Calculated properties

Compound  Space group  Functional  Result
BaTa12S16  Cm  r2SCAN  heat of formation -1.23 eV per atom
MnPtSnO6  P4_2nm  HSE06  computed direct gap Eg^dir 2.07 eV; computed Eg (with SOC) 1.92 eV
CrGeOS  Amm2  r2SCAN+rVV10  shortest Ge–O distance 1.83 Å; shortest Cr–O distance 1.96 Å; shortest Cr–S distance 2.39 Å
CuAl2Si2O7F2  Pnma  r2SCAN+U  average atomic basin volume of copper from Bader analysis 11.7 Å3; average atomic basin volume of aluminum from Bader analysis 3.1 Å3; average atomic basin volume of silicon from Bader analysis 2.8 Å3; average atomic basin volume of oxygen from Bader analysis 14.4 Å3; average atomic basin volume of fluorine from Bader analysis 12.1 Å3